CuAgF5 (space group C2/c), (10-1) surface plane by DFT-r2SCAN => surface energy σ 0.44 J/m^2
Ga2Ge3Se (space group I-4m2), (105) surface plane by r²SCAN+rVV10 => surface energy σ 0.95 J/m^2
MoWTe4 (space group P-6m2), (10-12) surface plane by r²SCAN+rVV10 (remark: may be polar) => surface energy σ 0.87 J/m^2
FeCo3 (space group Fm-3m), (110) surface by DFT-r2SCAN => surface energy σ 2.45 J/m^2
BiKF4 (space group Pnma), (111) surface plane by DFT-r2SCAN => surface energy σ 0.39 J/m^2
Bi4Te3S3 (space group R3m), (11-20) surface plane by r²SCAN+rVV10 => surface energy σ 0.60 J/m^2
Sr2HfSe4 (space group Pbam), (121) surface by r²SCAN+rVV10 => surface energy σ 0.67 J/m^2
Al3Mg (space group R-3m), (10-11) surface plane by DFT-r2SCAN => surface energy σ 0.86 J/m^2